When orthorhombic PtSi (010) [#62] (7.2 Å slab) is calculated with DFT (r2SCAN), the work function Φ is 4.9 eV. Experimentally, PtSi (Pnma) has a work function of 5.4 eV (300 K).
When Zn<sub>2</sub>CdO<sub>3</sub> [#146] is calculated with DFT (PBE), the formation enthalpy is -1.3 eV per atom.
We ran DFT (PBE) on Al<sub>6</sub>As<sub>5</sub>P (10-10) [#157] (18.1 Å slab) and found that its E<sub>surf</sub> is 0.7 J/m².
When TiZr2SiO8 [C2/m] is calculated with DFT (PBE), the formation enthalpy is -3.0 eV per atom.
We ran HSE06@PBE on the (100) surface of MgSiO3 [C2/m] (15.5 Å film) and found that its VBM depth below vacuum is 7.9 eV.
We ran PBE0@PBE on wurtzite AlN [#186] and found that its calculated bandgap is 6.2 eV. In the lab, it shows a band gap of 6.2 eV (2H, direct).
When CoMnP [#189] is calculated with DFT (PBEsol), the formation enthalpy is -0.7 eV per atom.
When a Mo-for-vanadium substitution (4-fold site) in VAlC<sub>2</sub> [#156] (1/8 substitution) is calculated with DFT (PBEsol), the unit cell dimension a is 3.406 angstrom, the lattice constant c is 8.391 angstrom, the average of the 4 shortest interatomic distances from the doping site is 2.030 angstrom and the change in average atomic volume is 0.821 %.
We ran DFT (PBE) on MoWB<sub>4</sub> [#160] and found that its formation enthalpy is -0.4 eV per atom.
We ran DFT (PBE) on a freestanding sheet of WSSe [#164] (2 monolayers) and found that its VBM depth below vacuum is 5.4 eV.
When tetragonal gamma-AlLiO<sub>2</sub> (001) (6.3 Å slab) is calculated with PW91, the calculated bandgap is 3.9 eV.
We ran DFT-LDA on a freestanding sheet of SnZrSe<sub>4</sub> [#10] (2 monolayers) and found that its density of electronic states g(E) within roughly 0.2 eV on either side of the Fermi level is 0.239 states/eV per atom.
When an atomically thin sheet of Al$_{4}$GaInSe$_{3}$Te$_{3}$ is calculated with PET-OMat-S (machine-learned potential), the formation enthalpy is -0.5 eV per atom.
We ran SevenNet-l3i5 (machine-learned potential) on In<sub>3</sub>Pd<sub>2</sub> (0001) [#164] (11.3 Å slab) and found that its E<sub>surf</sub> is 0.6 J/m².
We ran PET-OMat-S (machine-learned potential) on a neutral Ni vacancy in NiW [#123] (W-rich case, periodic cell with 32 atoms) and found that its ΔE<sub>f</sub> is 2.4 eV.
We ran DFT (r2SCAN) on the (11-20) surface of InB3P2Sb2 [R3m] (3.7 Å film) and found that its E<sub>surf</sub> is 0.5 J/m².